First-principles data

Within r²SCAN+U, K5FeO4 [Pbca] is found to have a mean Bader charge (K) of 0.80 e, a mean Bader charge (Fe) of 1.65 e and a mean Bader charge (O) of -1.41 e. Within r²SCAN, Ba4PdRe2O12 [C2/m] is found to have a mean Bader charge (Ba) of 1.63 e, a mean Bader charge (Pd) of 0.97 e, a mean Bader charge (Re) of 3.04 e and a mean Bader charge (O) of -1.13 e. Ba$_2$Pt$_2$Ag [#71] was studied in r²SCAN, where its mean Bader charge (Ba) equals 1.23 e, its mean Bader charge (Pt) equals -1.06 e and its mean Bader charge (Ag) equals -0.32 e. C$_{12}$H$_8$N$_2$O$_9$P$_2$VZn$_2$ [#2] was studied in r²SCAN+rVV10, where its mean Bader charge (N) equals -1.35 e, its mean Bader charge (H) equals 0.11 e, its mean Bader charge (Zn) equals 1.39 e, its mean Bader charge (V) equals 2.10 e, its mean Bader charge (C) equals 0.17 e and its mean Bader charge (P) equals 3.87 e. Within r²SCAN+rVV10, Rb$_2$CdI$_2$Cl$_2$ [#40] is found to have a mean Bader charge (Rb) of 0.85 e, a mean Bader charge (Cd) of 0.97 e, a mean Bader charge (I) of -0.61 e and a mean Bader charge (Cl) of -0.73 e. Within r²SCAN, Y4BiN3 [P63/mmc] is found to have a mean Bader charge (Y) of 1.79 e, a mean Bader charge (Bi) of -1.12 e and a mean Bader charge (N) of -2.01 e. Within r²SCAN, Y3NiSn3 [C2/m] is found to have a mean Bader charge (Y) of 1.57 e, a mean Bader charge (Ni) of -0.84 e and a mean Bader charge (Sn) of -1.29 e. Within r²SCAN+rVV10, BaSr$_2$Al$_2$Sb$_4$ [#12] is found to have a mean Bader charge (Ba) of 1.24 e, a mean Bader charge (Sr) of 1.43 e, a mean Bader charge (Al) of 1.45 e and a mean Bader charge (Sb) of -1.75 e.